First-principles data

compound	case	theory	remark	d(Hf–Cl) of the reacting pair at the TS [angstrom]	d(Cl–Cu) of the reacting pair at the TS [angstrom]
clean Cu(111)	reaction HfCl4 → HfCl3* + Cl* at a full inhibitor layer of FC6H4NH2 (bound by FC6H4NH2 → C6H5NF* + ½ H2; 5.4 per nm²), less one molecule per cell,, lateral cell area: 1.48 nm²	r²SCAN+rVV10	the inhibitors move aside, over an unknown barrier	3.40	3.94